DFT results

* interstitial H in amorphous Ga-Zn-O with an Ga/Zn atomic ratio of 2/1, Zn–H–Ga bridge in charge state -1, Zn–H 1.63 Å, H–Ga 1.79 Å, min. H···O separation 2.42 Å: r2SCAN (remark: a learned potential made the glass; this method's wavenumbers just missed their lab check) wavenumber of the stiffest harmonic H mode 1554 cm-1, H Bader charge -0.44 e
* the reaction HCOOH* → HCOO* + H* on Rh(111) precovered with 9.9 CO per nm², 1.01 nm² cell: optB88-vdW//rev-vdW-DF2 (remark: the same calculation in rev-vdW-DF2 missed its lab check on clean surfaces' barriers; the barrier may be too high, as the path starts above the reactants' lowest state) energy barrier for the surface reaction from the adsorbed initial state 0.98 eV, Ea of the reverse step, with the products adsorbed apart as the reference 0.69 eV